Simulation summary

According to WC, Ti2VC3 (No. 71) (remark: doubtful: it includes the strain energy of another functional's geometry) has an energy of mixing from TiC and VC in the Fm-3m structure of -4.688 meV/atom.